{"formula": "Br6 Co2 Cs1 K1", "sg": "C2/c, No. 15", "xc": "r²SCAN+U+rVV10", "electrons per atom (filled shells, Br 4p)": 5.6, "band centre from the valence band top (filled shells, Br 4p) [eV]": -1.33}
{"formula": "PtTiS4", "sg": "P2/m", "xc": "r²SCAN+rVV10", "hole mass (at 9° from [101]) [m_e]": 0.98, "hole mass (along b) [m_e]": 1.4, "hole mass (at 10° from [10−1]) [m_e]": 1.5}
{"formula": "PNH3F5", "sg": "P21/c", "xc": "r²SCAN+rVV10", "volume [Å³/atom]": 8.8}
{"formula": "Al1 Ge3 La9 S21", "sg": "R3, No. 146", "xc": "r2SCAN", "bulk modulus [GPa]": 63}
{"formula": "C15H14F2N2O", "sg": "P21212", "xc": "r²SCAN+rVV10", "mean Bader charge (C) [e]": 0.24, "mean Bader charge (H) [e]": 0.12, "mean Bader charge (O) [e]": -1.29, "mean Bader charge (N) [e]": -1.29, "mean Bader charge (F) [e]": -0.70}
{"formula": "As1 Bi1 Sc2", "sg": "P6₃/mmc, No. 194", "xc": "r2SCAN", "interband ε2 (3 eV)": 15, "interband ε2 (5 eV)": 8.5}
{"formula": "Y3Fe7Si2", "sg": "R-3m", "xc": "r2SCAN", "net moment [μB/atom]": 0.00}
{"formula": "Ag1 C2 Li2 O6", "sg": "P1̄, No. 2", "xc": "r2SCAN", "computed least direct gap [eV]": 0.93}
{"formula": "ordered Cd₀.₅Zn₀.₅O", "sg": "Pmn2₁, No. 31", "xc": "r²SCAN with spin–orbit coupling", "valence spin splitting [meV]": 8, "valence spin splitting coefficient α [eV Å]": 0.20, "conduction spin splitting [meV]": 0.00, "conduction spin splitting coefficient α [eV Å]": 0.08}
{"formula": "H4 La2 Po1", "sg": "R3̄m, No. 166", "xc": "r2SCAN", "electrons per atom (filled shells, La 5d)": 1.9, "band centre from the valence band top (filled shells, La 5d) [eV]": -2.52, "electrons per atom (filled shells, La 4f)": 0.2, "band centre from the valence band top (filled shells, La 4f) [eV]": -1.68, "electrons per atom (filled shells, H 1s)": 1.2, "band centre from the valence band top (filled shells, H 1s) [eV]": -2.81}
{"formula": "Co3 S2 Sn2", "sg": "R3̄m, No. 166", "xc": "r2SCAN", "field gradient Vzz (Co) [×10²¹ V/m²]": 2.02, "field gradient's asymmetry (Co)": 0.08, "quadrupole coupling size (Co) [MHz]": 20.5, "highest NQR line (Co) [MHz]": 4.40, "field gradient Vzz (S) [×10²¹ V/m²]": -3.52, "field gradient's asymmetry (S)": 0.00}
{"formula": "Cs1 F6 K1 Ru1", "sg": "Cm, No. 8", "xc": "r²SCAN shifted to the HSE06 gap", "computed onset above band gap [eV]": 1.56, "onset of direct absorption at 10 per μm [eV]": 6.34, "direct absorption at 589 nm [per μm]": 0.00, "efficiency of an ideal solar cell 0.5 μm thick by direct absorption [%]": 0.6}
{"formula": "Mn1 Pd2 Te3", "sg": "P2₁/m, No. 11", "xc": "r²SCAN+rVV10", "states at the Fermi level per eV per atom of its element (Mn 3d)": 0.31, "states at the Fermi level per eV per atom of its element (Pd 4d)": 0.42, "states at the Fermi level per eV per atom of its element (Te 5s)": 0.012, "states at the Fermi level per eV per atom of its element (Te 5p)": 0.67}
{"formula": "CrB-type NdGa", "xc": "r2SCAN", "energy of formation [eV/atom]": -0.70}
{"formula": "C13H11BrO2", "sg": "P21", "xc": "r²SCAN+rVV10", "electrons per atom (filled shells, Br 4p)": 5.0, "band centre from the valence band top (filled shells, Br 4p) [eV]": -2.73}
{"formula": "Au2 La2 Si4 Y1 Zn2", "sg": "Immm, No. 71", "xc": "r2SCAN", "states at Fermi level with spin-orbit coupling [per eV per atom]": 0.38}